r2SCAN+rVV10 run on RbSm₂Ag₃Se₅ in #63 (remark: 4f moments left out) finished: net spin moment = 0.00 μB per atom
DFT-HSE06 run on Bi₂OCl₂F₂ in #12 finished: theoretical lowest direct bandgap = 4.13 eV
DFT-HSE06 run on Cs3Ge2Cl9 in P3m1 finished: theoretical lowest direct bandgap = 2.50 eV
r2SCAN+rVV10 run on AgTcF₇ in #1 finished: formation energy from the elements = -1.98 eV atom⁻¹
DD-RSH-CAM with spin-orbit coupling run on Lu₃GaO₆ in #36 finished: theoretical Eg^dir − Eg (DD-RSH-CAM) = 0.09 eV
DFT-r2SCAN run on Mg3Sc2Si3O12 in I-42d finished: r2SCAN-calculated ε_inf = 3.16
DFT-r2SCAN run on Cs₃PdH₃ in #123 finished: net spin moment = 0.00 μB per atom
r2SCAN+rVV10 run on AgCuO2 in C2/m finished: density = 7.28 g/cc, decomposition energy ΔEd (compound minus competing phases) = 32 meV atom⁻¹, cohesive energy = 3.77 eV atom⁻¹
DFT-r2SCAN run on Zr₂VGa₃ in #194 finished: maximum magnetic moment on an individual atom = 2.06 Bohr magnetons, saturation magnetisation μ_0M_s = 0.23 T, absolute DOS spin polarization at EF = 43 %, magnetic energy difference ΔE = E_other − EFM (lowest-energy other order) = 159 meV per magnetic atom
DFT-r2SCAN run on CoBe4B in F-43m finished: elastic shear modulus = 123 GPa, modulus of elasticity = 296 GPa
DFT-r2SCAN run on CaCuN in #123 finished: formation energy from the elements = -0.57 eV atom⁻¹
DFT-r2SCAN run on Na2Au3Sn in P63/mmc, no spin finished: density = 9.87 g/cc, cohesive energy = 2.95 eV atom⁻¹, D(EF) = 0.27 per eV per atom
DFT-HSE06 run on Pb₂GaCl₇ in #31 finished: theoretical lowest direct bandgap = 4.89 eV
r2SCAN+U run on Na₂Fe₃SbO₈ in #212 (remark: the magnetic order is undecided) finished: net spin moment = 0.36 μB per atom
DFT-r2SCAN run on Ti₂S₃ (dititanium trisulfide) in #148, without spin polarization finished: V/N = 17.7 Å³/atom
DFT-r2SCAN run on KNa₂ZnH₅ in #140 finished: density = 2.09 g/cc, decomposition energy ΔEd (compound minus competing phases) = 18 meV atom⁻¹, cohesive energy = 2.06 eV atom⁻¹
r2SCAN+U run on Li₂NiAlO₄ in #10 finished: net spin moment = 0.00 μB per atom
DFT-r2SCAN run on BaZnSi in #109 finished: net spin moment = 0.00 μB per atom
DFT-HSE06 run on Sr₂P₂Se₆ in #14 finished: theoretical VBM–CBM gap = 3.18 eV
r2SCAN+rVV10 run on KTlAu₂Se₄ in #83 finished: theoretical VBM–CBM gap = 0.58 eV
DFT-r2SCAN run on YZrF₇ in #4 finished: density = 3.73 g/cc, decomposition energy ΔEd (compound minus competing phases) = 19 meV atom⁻¹, cohesive energy = 6.00 eV atom⁻¹
DFT-r2SCAN run on CeHgF₆ in #11, without spin polarization finished: density = 7.19 g/cc, cohesive energy = 4.31 eV atom⁻¹
r2SCAN+U run on Sr₂Fe₂O₅ in #65 finished: net spin moment = 0.00 μB per atom
DFT-r2SCAN run on SrIr₂Ga₃ in #191 finished: density = 10.28 g/cc, cohesive energy = 4.57 eV atom⁻¹, D(EF) = 0.43 per eV per atom